| Crystal | Symmetry | Case | Theory | Remark | Result |
|---|---|---|---|---|---|
| ZnGa2O4 (zinc gallate) | No. 74 | Mg on the Zn site, 1 out of 4 | r2SCAN50 | - | calculated widest gap in the density of states around E_F 7.531 eV; calculated occupied-unoccupied gap 7.531 eV |
| Mg3Zn3S2Te4 | No. 1 | - | r2SCAN | - | calculated widest gap in the density of states around E_F 1.834 eV; calculated occupied-unoccupied gap 1.834 eV |
| Cd3Hg2ZnS6 | No. 156 | neutral vacant Cd site (site 3 of 3), 48-site supercell | HSE06 | doubtful: the run may have ended in a false, metastable or unconverged electronic or spin state | calculated widest gap in the density of states around E_F 1.278 eV; calculated occupied-unoccupied gap 0.000 eV |
| CdSn4Se5 | I4 | - | MN15 | - | calculated widest gap in the density of states around E_F 1.500 eV; calculated occupied-unoccupied gap 1.500 eV |
| ordered MgGeP0.5As1.5 | No. 5 | Si on the Ge site, 1 out of 8 | r2SCAN0 | - | calculated widest gap in the density of states around E_F 2.731 eV; calculated occupied-unoccupied gap 2.731 eV |
| Cs2ZrO3 (cesium zirconate) | No. 63 | - | HSE06 | - | calculated widest gap in the density of states around E_F 5.406 eV; calculated occupied-unoccupied gap 5.406 eV |
| TiMo2S3Se3 | No. 8 | Bi on the S site (next to 1 Mo and 2 Ti), 1 out of 9 | HSE06+D3(BJ) | - | calculated widest gap in the density of states around E_F 0.659 eV |
| SrInP | No. 156 | Zn on the In site, 1 out of 9 | HSE06 | - | calculated widest gap in the density of states around E_F 0.234 eV; calculated occupied-unoccupied gap 0.000 eV |
| CdSnZnO3 | No. 11 | Li on the Zn site, 1 out of 4 | HSE06+D3(BJ) | - | calculated widest gap in the density of states around E_F 1.154 eV; calculated occupied-unoccupied gap 0.000 eV |
| Cs2ReFBr5 | I4mm | - | HSE12 | not the ground state | calculated widest gap in the density of states around E_F 3.205 eV; calculated occupied-unoccupied gap 3.205 eV; largest local spin magnetic moment μ_spin 2.732 μ_B |
| Ba2TiO4 | P21/c | - | GW (G0W0 from r2SCAN) | - | calculated widest gap in the density of states around E_F 5.945 eV; calculated occupied-unoccupied gap 5.945 eV |
| NbCoGe | No. 216 | W on the Nb site, 1 out of 8 | WC | - | calculated widest gap in the density of states around E_F 0.955 eV; calculated occupied-unoccupied gap 0.000 eV |
| CaLa2ZrO6 | No. 146 | Ce on the La site (site 2 of 2), 1 out of 6 | HSE06 | doubtful | calculated widest gap in the density of states around E_F 3.557 eV |
| RbLiCrO4 | P31c | H substituting for O (5-fold site), 1 in 24 | vdW-DF-C09 | - | calculated widest gap in the density of states around E_F 2.924 eV |
| FrTl2Cl3 | No. 139 | neutral Tl on the Fr site, 30-site supercell | DD-PBE0 | - | calculated widest gap in the density of states around E_F 5.165 eV; calculated occupied-unoccupied gap 5.165 eV |
| InGa7P7As | Cm | neutral Ga-on-P antisite (site 1 of 4), 32-atom cell | r2SCAN | - | calculated widest gap in the density of states around E_F 1.148 eV; calculated occupied-unoccupied gap 0.000 eV |